DFT results

r2SCAN predicts that a single Ca vacancy at the mixed Ca/Si-terminated CaSi(001) surface (CrB type) (unreconstructed surface) (remark: not checked against measurements; its lowest form is Si vacancy plus Si on Ca's site; this ideal face wouldn't be stable in equilibrium; uses lower magnetic states in which it wasn't relaxed) has a Vineyard hopping prefactor ν, [100] direction of 0.90 THz and a magnitude of the imaginary frequency at the saddle point, along [100] of 1.5 THz. r2SCAN predicts that the point defect N_{Si} in C54 TiSi2 (remark: not checked against measurements) has a lowest principal elastic dipole moment (positive sign: defect expands the lattice) of -12.4 eV, an intermediate eigenvalue of the elastic dipole tensor (positive for lattice expansion) of -3.7 eV and a maximum eigenvalue of the elastic dipole tensor P_ij (positive = expansive) of 1.0 eV. PBEsol + Boltzmann transport with a constant relaxation time gives SrMgPt (#62) (r²SCAN geometry, b < a < c setting) (remark: the same calculation in r2SCAN missed its lab check on Hall coefficients for a constant mean free path; the mean Hall coefficient's sign depends on the scattering that is assumed) a 295 K ordinary Hall coeff. (low field, B along a, − for electrons, + for holes) of -1.09 ×10⁻¹⁰ m³/C, an initial slope dρ_H/dB of the ordinary Hall resistivity for B ∥ b at 295 K (negative if electron-like) of 4.93 ×10⁻¹⁰ m³/C, an initial slope dρ_H/dB of the ordinary Hall resistivity at 295 K for B ∥ c (negative if electron-like) of -0.718 ×10⁻¹⁰ m³/C and a direction-averaged ordinary low-field Hall coefficient R_H at 295 K (negative for electrons) of 1.04 ×10⁻¹⁰ m³/C. r2SCAN predicts that tetragonal La:ZrO2 (space group P42/nmc) with 6.25% La on the cation sublattice, 1.56% compensating vacancies on the O sublattice and sequential dopant filling of adjacent cation layers perpendicular to the polar phase's c axis (relaxed lattice, Zr30La2O63 simulation cell) (remark: the same calculation in r2SCAN+rVV10 missed its lab check) has an energy referenced to the polar Pca21 structure of 2.9 meV per formula unit.